Computed values

With r2SCAN+rVV10, we obtain for NF3 adsorbed on fluorinated β-Ga2O3(010) with 2.9 terminal and 8.7 bridging F per nm² (coverage 0.73 per nm², intact) (remark: the surface is metastable, as it has a lower form) a shortest bond from adsorbate N to surface Ga of 2.33 Å and a largest change in F-N bond length on adsorption of -0.027 Å.

With r2SCAN+rVV10, we obtain for NF3 adsorbed on the clean GaN(10-10) surface (coverage 1.01 per nm², intact) (remark: at best metastable, as a reacted form is lower in r2SCAN+rVV10) a shortest bond from adsorbate N to surface Ga of 2.44 Å and a largest change in F-N bond length on adsorption of -0.016 Å.